With TASK on r2SCAN geometries, we obtain for β-Ga2O3 (C2/m) with Se on 4.17% of the Ga sites (1.6×10²¹ cm⁻³) (periodic array of neutral dopants, site beside 4 O, at the undoped r2SCAN lattice, site symmetry m, no spin-orbit coupling) (remark: not checked against measurements; another form is close in energy, and other methods may prefer it) a CBM weight on Se of 1.2 % and a CB edge exchange splitting (minority spin minus majority spin) of 0.017 eV.